Simulation summary

With r2SCAN+rVV10, we obtain for C30H30CoN4O10 (P-1) an electron mass (at 9° from the normal to the ac plane) of 2.2 m_e, an electron mass (at 13° from c) of 8.8 m_e and an electron mass (at 17° from the normal to the bc plane) of 16 m_e.
Calculations on K3La2NdO6 (C2/m) with r2SCAN yield an electron mass (normal to the ab plane) of 0.69 m_e, an electron mass (along b) of 0.87 m_e and an electron mass (along a) of 0.87 m_e.
With r2SCAN, we obtain for ordered W0.5Mo0.5O3 (R3m) an electron mass (in the ab plane) of 1.4 m_e and an electron mass (along c) of 1.3 m_e.
Calculations on CoGaTeO6 (P4_2nm) with r2SCAN+U yield an electron mass (in the ab plane) of 0.72 m_e and an electron mass (along c) of 3.4 m_e.